First-principles data

compound & symmetry & functional & remark & result \\
\hline
TaZrCrC$_3$ & Imm2 & MACE-MPA-0 (machine-learned potential) & - & Voigt–Reuss–Hill shear modulus 152.2 GPa; VRH-averaged elastic modulus E 382.5 GPa; ν$_H$ 0.257; v$_L$ (polycrystal) 7.147 km s⁻¹; aggregate shear-wave velocity V$_S$ 4.088 km s⁻¹; Debye temperature from elastic constants 609.0 K \\
NiCdCs$_2$F$_6$ & Fm-3m & r²SCAN & not the ground state & Voigt–Reuss–Hill shear modulus 35.61 GPa; VRH-averaged elastic modulus E 92.08 GPa; second-order elastic constant C$_{11}$ 124.2 GPa; second-order elastic constant C$_{12}$ 49.10 GPa; second-order elastic constant C$_{44}$ 34.36 GPa; largest single-site spin moment (m$_{max}$) 1.764 μ_B \\
ordered HgAl$_{0.5}$Ga$_{1.5}$Se$_2$Te$_2$ & C2 & PET-OMAD-S (machine-learned potential) & - & Voigt–Reuss–Hill shear modulus 17.79 GPa; VRH-averaged elastic modulus E 45.12 GPa; highest phonon frequency at q = 0 for the cell used in the calculation 343.7 cm⁻¹; enthalpy of mixing ΔH$_{mix}$ from the C2 end members HgGa$_2$Se$_2$Te$_2$ and HgAl$_2$Se$_2$Te$_2$ 1.554 meV per atom; ν$_H$ 0.269; v$_L$ (polycrystal) 3.032 km s⁻¹ \\
GaMnGe & I4/mmm & MACE-MPA-0 (machine-learned potential) & - & Voigt–Reuss–Hill shear modulus 54.97 GPa; VRH-averaged elastic modulus E 138.2 GPa; second-order elastic constant C$_{11}$ 151.1 GPa; second-order elastic constant C$_{12}$ 54.04 GPa; second-order elastic constant C$_{13}$ 57.33 GPa; second-order elastic constant C$_{33}$ 226.7 GPa \\
Hg$_2$MgSe$_3$ & Cm & PET-MAD-S 1.6 (machine-learned potential) & - & Voigt–Reuss–Hill shear modulus 13.93 GPa; VRH-averaged elastic modulus E 37.99 GPa; highest phonon frequency at q = 0 for the cell used in the calculation 274.6 cm⁻¹; ν$_H$ 0.363; v$_L$ (polycrystal) 3.184 km s⁻¹; aggregate shear-wave velocity V$_S$ 1.474 km s⁻¹ \\
MnZrSrBaO$_6$ & F-43m & GGA-PBEsol & not the ground state & Voigt–Reuss–Hill shear modulus 105.5 GPa; VRH-averaged elastic modulus E 264.0 GPa; highest phonon frequency at q = 0 for the cell used in the calculation 785.0 cm⁻¹; largest single-site spin moment (m$_{max}$) 2.469 μ_B; enthalpy of mixing ΔH$_{mix}$ from the Fm-3m end members Sr$_2$ZrMnO$_6$ and Ba$_2$ZrMnO$_6$ 4.966 meV per atom; ν$_H$ 0.251 \\
V$_3$Ta$_2$Hf$_2$C$_7$ & R-3m & PET-OMat-S (machine-learned potential) & - & Voigt–Reuss–Hill shear modulus 179.2 GPa; VRH-averaged elastic modulus E 440.6 GPa; second-order elastic constant C$_{11}$ 510.0 GPa; second-order elastic constant C$_{12}$ 149.1 GPa; second-order elastic constant C$_{13}$ 162.8 GPa; second-order elastic constant C$_{33}$ 475.0 GPa \\
Pt10LiPdAg4 & Cmmm & PET-OMat-S (machine-learned potential) & - & Voigt–Reuss–Hill shear modulus 50.83 GPa; VRH-averaged elastic modulus E 138.8 GPa; highest phonon frequency at q = 0 for the cell used in the calculation 365.9 cm⁻¹; enthalpy of mixing ΔH$_{mix}$ from the I4/mmm end members Pt$_5$PdAg$_2$ and Pt$_5$LiAg$_2$ -7.741 meV per atom; ν$_H$ 0.366; v$_L$ (polycrystal) 3.827 km s⁻¹ \\
Zr4GeC2As & P-6m2 & PET-OMat-S (machine-learned potential) & - & Voigt–Reuss–Hill shear modulus 84.13 GPa; VRH-averaged elastic modulus E 211.6 GPa; second-order elastic constant C$_{11}$ 234.9 GPa; second-order elastic constant C$_{12}$ 91.66 GPa; second-order elastic constant C$_{13}$ 103.3 GPa; second-order elastic constant C$_{33}$ 244.5 GPa \\
Fe6Co6NiPt & Amm2 & EAM (force field) & - & Voigt–Reuss–Hill shear modulus 43.56 GPa; VRH-averaged elastic modulus E 119.5 GPa; highest phonon frequency at q = 0 for the cell used in the calculation 302.9 cm⁻¹; ν$_H$ 0.371; v$_L$ (polycrystal) 4.664 km s⁻¹; aggregate shear-wave velocity V$_S$ 2.110 km s⁻¹ \\
ordered HgSe$_{0.2}$Te$_{0.8}$ & I-4 & PET-OMat-S+D3(BJ) (machine-learned potential) & - & Voigt–Reuss–Hill shear modulus 13.33 GPa; VRH-averaged elastic modulus E 35.95 GPa; second-order elastic constant C$_{11}$ 53.53 GPa; second-order elastic constant C$_{12}$ 29.98 GPa; second-order elastic constant C$_{13}$ 34.88 GPa; second-order elastic constant C$_{33}$ 49.90 GPa \\
ZnPd$_4$Sc$_2$Y & R-3m & PET-OMAD-S (machine-learned potential) & - & Voigt–Reuss–Hill shear modulus 25.15 GPa; VRH-averaged elastic modulus E 69.40 GPa; second-order elastic constant C$_{11}$ 164.4 GPa; second-order elastic constant C$_{12}$ 85.53 GPa; second-order elastic constant C$_{13}$ 75.89 GPa; second-order elastic constant C$_{33}$ 100.3 GPa \\